Simulation summary

compound, symmetry, case, method, remark, result
amorphous-state GaF3, -, "reaction GaCl2* + F* → Ga vacancy + GaFCl2(g) at a top Ga atom (originally bonded to 5 F), surface unit cell of 1.39 nm²", r2SCAN+rVV10, not checked against measurements; a state may be metastable; one site of one small amorphous model, energy required for desorption of the etch product 2.78 eV
hafnium zirconate (HfZrO4), "Pc, monoclinic", "defect pair of the oxygen self-interstitial and an interstitial hydrogen atom, polar orthorhombic phase, Hf and Zr in alternate (001) planes, charge -3, C1 symmetry, local vibrational mode: the 3rd highest of 4", r2SCAN, -, "harmonic frequency 1004 cm-1; ω_harm (96-site cell, 1 k-point) 1007 cm-1; harmonic wavenumber after ¹⁶O → ¹⁸O isotopic substitution of the defect's oxygen 1003 cm-1"
third transition state in the aqueous cleavage of the Ge-Si bond of Ge(OH)2F-SiH3 (a cluster model of SiGe) by water, -, "3 further explicit waters, in pure water, associative path; at this point: 2 H transfers", B3LYP-D4/C-PCM, -, Ge–Si(leaving group) distance 4.087 Å; unsigned wavenumber of the imaginary mode 100 cm-1
NaCl-type MgO with 1 Be substituted for Mg per 16 formula units, -, "(001) film clamped to the lattice of NbN, space group Cm, pseudocubic axes a ≤ b, single domain at 0 K and fixed strain", r2SCAN+rVV10 with PBEsol's Born charges and ε∞, "not checked against measurements; r2SCAN+rVV10 misses the rise in permittivity seen in real (Be,Mg)O films", relative permittivity normal to the film between −1 and +1 MV/cm 7.26; induced OOP polarization at 1 MV/cm (dielectrically stiffer sense) 0.55 μC/cm²; out-of-plane energy storage density at 1 MV/cm (stiffer polarity) 0.28 J/cm³
polar o-Hf0.5Zr0.5O2 with 12.5% of the cations replaced by Gd and 3.12% of the O sites left vacant as compensation, -, "(001) film with ε_xx = ε_yy = -2% in the film plane, one quasirandom Hf14Zr14Gd4O62 supercell, monodomain, index 1 for the long axis, index 3 for the polarization direction relative to fluorite", r2SCAN+rVV10, not checked against measurements, C11 390 GPa; C22 386 GPa; C33 412 GPa; C23 152 GPa; C13 141 GPa; C12 190 GPa
N on O's site in amorphous Ga2O3, -, "at an O site originally bonded to Ga at 1.86 Å, Ga at 1.86 Å, Ga at 1.91 Å, Fermi level at the conduction band minimum, against ½N2 and ½O2", HISS, "a learned potential made the glass; not checked against measurements, and a related check on crystals missed; one site in one model; includes a lasting rearrangement of the glass", "E_form, charge state +1 6.24 eV"
"one H2S on free-standing 1L h-BN with a ring hexavacancy (6 edge atoms, one H each)", -, -, r2SCAN+rVV10, r2SCAN+rVV10 missed its lab check on the few such cases measured, "permeation transition-state energy relative to the gas phase 2.06 eV; physisorption energy (negative if bound) -0.219 eV; diffusion barrier through the sheet, starting from the physisorption site 2.28 eV"
monoclinic (P21/c) HfO2 with Ca on 6.25% of the cation sites and Mo on 6.25% of the cation sites, -, "stress-free, one quasi-random Hf28Ca2Mo2O64 cell", HSE06, -, "mean static relative permittivity at constant strain 19.4; smallest principal component of the clamped static dielectric tensor 15.5; intermediate principal low-frequency dielectric constant at constant strain, ionic plus electronic 20.3; largest principal low-frequency dielectric constant, clamped (fixed strain) 22.3"
"clean strained Si(001)-(2×1), ε_∥ = +3.0%", -, "reaction 2 Bi (top layer) → Bi2(g) + a dimer vacancy (desorption of a group V dimer) at the two atoms of one dimer (bare Bi and bare Bi), surface cell area 2.51 nm²", r2SCAN+rVV10, its electronic state is in doubt, "zero-point correction to ΔE_rxn, to the separated products -0.07 eV"
Cl/Si(001)-(2×1), -, "reaction SiH3(g) + Cl* → SiH3Cl(g) (abstraction by a radical) at a surface Si atom, surface cell area 2.36 nm²", r2SCAN+rVV10, this method missed its lab check on barriers; a barrierless path may exist, "activation energy from the adsorbed state 0.12 eV; apparent activation energy (TS relative to the separated reactants) -0.01 eV; reverse activation barrier measured from the adsorbed final state 0.72 eV; overall activation energy, largest rise from any state to a later one, with desorption included 0.25 eV"
amorphous indium gallium zinc oxide with an atomic ratio of In:Ga:Zn = 1:3:6, -, "Zn atom (bonded to 4 O at 1.89 to 2.07 Å), pristine, quenched model 2", r2SCAN, such values missed their lab check; a learned potential made the glass, ⁶⁷Zn NMR quadrupolar coupling parameter C_Q 25.2 MHz; η (EFG) 0.37
gas-phase dissociative electron attachment e⁻ + SMe → CH3 + S⁻, -, parent molecule: methanethiyl radical, PBE0-D3(BJ)//ωB97X-D3(BJ), not checked against measurements, thermochemical threshold at 0 K 1.10 eV
amorphous indium gallium zinc oxide with an atomic ratio of In:Ga:Zn = 4:2:3, -, "O atom (bonded to 3 In and 1 Zn at 1.96 to 2.21 Å), pristine, quenched model 1", LAK on r2SCAN geometries, such values missed their lab check; a learned potential made the glass, oxygen-17 quadrupolar coupling C_Q 2.28 MHz
"one Mo atom on free-standing monolayer 1T-HfSe2 with two Se vacancies, one in each face and as close as they can be", -, -, rev-vdW-DF2 on r2SCAN+rVV10 geometries, the same calculation in r2SCAN+rVV10 missed its lab check; includes a lasting relaxation of the sheet; the empty opening is metastable, "depth of the deepest binding site below the free-atom energy (positive if bound) 4.44 eV; ΔE at the most stable site, relative to an adatom on the defect-free sheet -0.55 eV"
first activated complex formed as H3PO4 splits the silicon–oxygen bond of SiF3-OSi(OSiH3)3 (a cluster mimicking SiO2) in aqueous solution, -, "3 further explicit waters, etchant at 1 mol/L, associative path; at this point: Si-O forms", B3LYP-D4/C-PCM, -, Si–O(leaving group) distance 1.603 Å; unsigned wavenumber of the imaginary mode 147 cm-1; length of the partially formed Si-O bond 2.278 Å; angle between the incoming and leaving groups at the reaction center 83 degrees
the reaction CCCHO* → HCO* + C2* on Mo(110), -, -, harmonic transition-state theory on rev-vdW-DF2, this method missed its lab check on barriers, log10 of the forward rate constant in s⁻¹ at 200 °C 5.1; log10 of the forward rate constant in s⁻¹ at 300 °C 6.6; log10 of the forward rate constant in s⁻¹ at 400 °C 7.7; base-10 logarithm of the per-site reverse rate constant in s⁻¹ at 300 °C and unit coverages 1.7
excess hydrogen atom in a-Ta50N32O18, -, "average over simulation cells, without tunneling correction", RPBE + harmonic transition-state theory on rescaled r2SCAN geometries and vibrations, not checked against measurements; for H in metallic glasses such barriers are mostly above the measured ones; a learned potential made the glass; may be off by several orders of magnitude, decimal logarithm of diffusivity D in m²·s⁻¹ at T = 25 °C -25.3; decimal logarithm of diffusivity D in m²·s⁻¹ at T = 100 °C -21.5; decimal logarithm of diffusivity D in m²·s⁻¹ at T = 400 °C -14.7
"zinc-blende SiC (3C, F-43m) with 6.25% Sb substitution on the C sublattice (3.0×10²¹ dopants/cm³)", -, "periodic dopants in the neutral charge state, lattice vectors of the r2SCAN-relaxed undoped host, spin-orbit effects omitted", r2SCAN, the same calculation in HSE06 missed its lab check, "calculated bandgap shift of the undoped host with the same number of added electrons and a uniform compensating background -0.027 eV; electron effective mass from the plasma frequency (undoped host in jellium, same n) 0.411 m_0; bare plasma energy of the jellium-doped host at the same electron density 3.18 eV"
the gas-phase dissociation Y(NH2)3 → Y(NH2)2 + NH2, -, -, CCSD(T)//ωB97X-D3(BJ), not checked against measurements, energy required to break the bond at T = 0 K 4.18 eV
"BF3 on the bare Y2O3(111) surface, bixbyite structure", -, "intact molecule, surface coverage 0.52 nm^-2", rev-vdW-DF2//r2SCAN+rVV10, not checked against measurements, E_ads (negative for stable adsorption) -2.62 eV
"Si0.5Ge0.5(100)-(2×1), with one H on each dimer atom", -, "etch step (*Ge)2(*SiH)GeH + H2O(g) → (*Ge)2(*SiH)Ge(OH) + H2(g) (H2O replacing H), 1.22 nm² cell", rev-vdW-DF2//r2SCAN+rVV10, not checked against measurements; one random arrangement of the alloy, "adsorption energy of the unreacted molecule (negative = exothermic) -0.22 eV; energy change of reaction, separated reactants to products after desorption -0.03 eV; reaction energy to the adsorbed products, referenced to the separated reactants, excluding desorption -0.10 eV; desorption energy of the volatile product 0.07 eV"
"amorphous Si3N4, surface groups: 4.3 NH2/nm² + 4.3 NH/nm²", -, "RuO4 adsorbed on a full inhibitor layer of acetic acid (bound by AcOH + NH2* → C2H3O2* + NH3; 4.3 per nm²), less one molecule per cell,, 1.16 nm² surface unit cell", r2SCAN+rVV10, not checked against measurements; one patch of a glass that a learned potential made; the slab has a lower form, "adsorption energy for molecular (undissociated) adsorption, negative if favourable -0.68 eV"
tantalum disilicide (TaSi2), "P6222, hexagonal", "free-standing wire, 0.48 nm across and running along [2-1-10],, Ta2Si4 per period, 6 atoms in total", r2SCAN, partly reconstructed from the ideal cut, average relaxation-induced bond strain with respect to the ideal as-cut geometry -2.4 %; maximum internuclear distance across the wire 3.2 Å
CH3C(CH2)(O)C(CH)CH2 adsorbed on Ru(10-11), -, -, rev-vdW-DF2, -, nearest-neighbour C_ads–Ru_surf distance 2.03 Å; nearest-neighbour O_ads–Ru_surf distance 2.04 Å; longest carbon-carbon bond length in the adsorbate 1.54 Å; adsorbate C–O bond length 1.46 Å